DFT results

r2SCAN gives Ag$_2$CuS$_2$ (silver copper sulfide) [P2$_1$/c] (pressure: 4 GPa) a density of states within about 0.2 eV of the Fermi level of 0.372 states/eV per atom. PBEsol predicts that NbGeAs [P4/nmm] has a density of states within about 0.2 eV of the Fermi level of 0.299 states/eV per atom, a shear modulus (Hill average) of 92.28 GPa, a Young's modulus (Hill average) of 231.0 GPa, an elastic constant C11 of 261.8 GPa, an elastic constant C12 of 104.9 GPa and an elastic constant C13 of 85.30 GPa. r2SCAN predicts that intermetallic TiW$_2$Al$_5$ [P4/mmm] (+1% [110] uniaxial strain) has a density of states within about 0.2 eV of the Fermi level of 0.558 states/eV per atom, an energy relative to the unstrained cell of 1.183 meV/atom and a uniaxial stress, positive in tension of 2.591 GPa. r2SCAN gives intermetallic V$_5$WRu$_4$ [P4/mmm] a density of states within about 0.2 eV of the Fermi level of 1.166 states/eV per atom, a shear modulus (Hill average) of 107.4 GPa, a Young's modulus (Hill average) of 284.4 GPa, an elastic constant C11 of 417.6 GPa, an elastic constant C12 of 194.5 GPa and an elastic constant C13 of 195.5 GPa.